Crystal & Space group & System & Theory & Result \\
\hline
ordered Mg$_{0.2}$Cd$_{0.8}$O & P3m1, no. 156 & - & r2SCAN & volume 15.4 Å³ per atom \\
Cu$_{13}$Al$_3$ & Amm2, no. 38 & (122) face & r2SCAN & specific surface energy 1.65 J/m² \\
Al2VO5 & Cmcm & start: HSE06 & spin-polarised G0W0 from HSE06 & HSE06+G0W0 offset of the lowest empty d level above the conduction band minimum 0.00 eV \\
Ti$_2$Bi & I4/mmm, no. 139 & - & r2SCAN, with independent particles & imaginary part of the film's refractive index at 248 nm 2.86; Re(ñ) of the film at 248 nm 2.21 \\
Sr$_5$Sn$_2$As$_6$ & Pbam, no. 55 & - & G0W0 from r2SCAN (with r2SCAN's spin-orbit coupling added) & calculated spin-orbit-corrected G0W0 minimum direct gap 0.90 eV; calculated minimum direct gap minus fundamental gap from G0W0 with spin-orbit coupling 0.02 eV \\
Y$_3$AuAl$_3$ & C2/m, no. 12 & - & PBEsol & bulk elastic modulus 78 GPa \\
HfZnAl$_2$ & P4/mmm, no. 123 & (212) face & r2SCAN & specific surface energy 1.82 J/m² \\
V$_2$Si$_2$O$_7$ & Fd$\bar{3}$m, no. 227 & - & r2SCAN+rVV10 & crystallographic density D$_x$ 4.76 g/cc; formation energy ΔE$_{cp}$ relative to the most competing phases 58 meV per atom; E$_{coh}$ per atom 6.42 eV/atom \\
GaAlO$_3$ & Pna2$_1$, no. 33 & - & r2SCAN+rVV10 & volume 9.6 Å³ per atom \\
BaPo & Fm$\bar{3}$m, no. 225 & - & HSE06 & HSE06 maximum zone-center phonon frequency without the non-analytical term correction 80 1/cm; HSE06 integrated intensity of the strongest infrared band 224 km/mol per formula unit; volume-normalized sum of all IR mode intensities calculated with HSE06 2.42 km/mol per Å³; HSE06 intensity of the strongest IR band as a share of the total IR intensity 100 %; frequency ω of the mode with the highest IR intensity at the HSE06 level 80 1/cm \\
Mg2VO3 & P-3m1 & temperature: 300, mass of: Mg, mass: 50.9 & Boltzmann equation in r2SCAN, with Mg's mass set to 50.9 & mean relative phonon linewidth at room temperature (BTE, r2SCAN, one element's mass changed) 1.13 %; coherence fraction κ$_C$/(κ$_P$ + κ$_C$) at room temperature from r2SCAN BTE calculations with one element's mass modified 1.06 %; r2SCAN BTE 4ph share of heat-carrying phonon scattering at room temperature with mass substitution on one element 4.3 %; κ-weighted median phonon MFP at room temperature with mass substitution on one element (Boltzmann transport, r2SCAN meta-GGA) 57.2 nm \\
TaV$_2$C & C2/m, no. 12 & - & r2SCAN & bulk elastic modulus 214 GPa \\